At the DFT (r2SCAN) level, PdRuTi2Sb2 in #122 shows a polaron-renormalised hole mass of 0.98 m₀. According to r²SCAN+SOC, Ni9Cr2Mo in #123 has an orbital magnetic moment of molybdenum with spins along c of -0.027 μ_B, an orbital magnetic moment of chromium with spins along c of 0.011 μ_B and a m_L(Cr) with spins along the a direction of 0.007 μ_B. At the r²SCAN+rVV10 with HSE06 band edges level, a Cu(111) coating on lithium niobate-type LiTaO3(11−20) shows a Schottky barrier height for electrons of 1.20 eV. According to r²SCAN+rVV10, PuNI in P4/nmm has a magnetization M of 1.33 Bohr magnetons per atom. At the r²SCAN+rVV10 with HSE06 band edges level, Mn on the In site (Mn_In) in InAgTeS in #9 (under the most favorable growth conditions for the defect) (remark: further charges may be stable) shows a defect formation energy E^f for a mid-gap Fermi level of 0.82 eV. According to r²SCAN+SOC, FeAcTeO6 in #163 has a MCA constant of 0.050 MJ/m³ and a magnetocrystalline anisotropy energy of 0.040 meV per magnetic atom. According to HSE06+SOC, TeS in #1 has an undoped electrical conductivity over relaxation time along the third principal axis at 600 K of 8.6e-06 ×10¹⁸ per Ω m s. At the DFT (r2SCAN) level, the 197Au Mössbauer resonance in Al2AuFe in #123 shows a gold quadrupole splitting Δ of -1.16 mm/s, an electric field gradient V_zz at Au of -10.9 ×10²¹ V/m² and an EFG asymmetry parameter η at the Au site of 0.00. At the DFT (r2SCAN) level, the 193Ir Mössbauer spectrum of RbPaIrO6 in Imma shows an iridium quadrupole splitting Δ of 1.77 mm/s, an electric field gradient V_zz at Ir of 11.4 ×10²¹ V/m² and an EFG asymmetry parameter η at the Ir site of 0.20. At the DFT (r2SCAN) level, PtRh4La2Ge3 in #115 shows an electric field gradient V_zz at Pt of -4.19 ×10²¹ V/m² and an EFG asymmetry parameter η at the Pt site of 0.00. According to DFT (r2SCAN), GaLa5Ge2 in #140 has an E_f of -0.72 eV per atom. According to DFT (r2SCAN), Cu2Au2Zn in C2/m has an Au quadrupolar coupling constant C_Q (absolute value) of 87.7 MHz and a frequency of the uppermost Au NQR line of 48.1 MHz.